DFT results

* monoclinic Zn2NiSeO6 (C2/c, no. 15), (100) slab: r2SCAN+U surface energy 0.76 J/m²
* orthorhombic TiTa3B4 (Pmm2, no. 25), (111) slab: r2SCAN surface energy 3.35 J/m²
* tetragonal WMn2Ni9 (P4/mmm, no. 123), (102) slab: r2SCAN surface energy 2.71 J/m²
* tetragonal Hf3GeO8 (I-42m, no. 121), (110) slab: r2SCAN surface energy 1.65 J/m²
* cubic La3ZnO (Pm-3m, no. 221), (111) slab: r2SCAN+rVV10 surface energy 1.15 J/m²
* rhombohedral CaGa2Sb2O7 (R32, no. 155), (10-11) slab: r2SCAN surface energy 0.77 J/m²
* cubic TaMn3 (Fm-3m, no. 225), (331) slab: r2SCAN surface energy 2.08 J/m²
* tetragonal AgCuCdSnS4 (I-4, no. 82), (112) slab: r2SCAN (remark: may be polar) surface energy 0.53 J/m²
* cubic Fe7Co (Im-3m, no. 229), (411) slab: r2SCAN surface energy 2.67 J/m²
* monoclinic Ag2GeS3 (Cc, no. 9), (021) slab: r2SCAN (remark: may be polar) surface energy 0.38 J/m²
* fergusonite LaNbO4, (22-1) slab: r2SCAN+rVV10 surface energy 1.18 J/m²
* orthorhombic AgHgAsO4 (Cmcm, no. 63), (100) slab: r2SCAN (remark: perhaps lowered by a distortion) surface energy 0.40 J/m²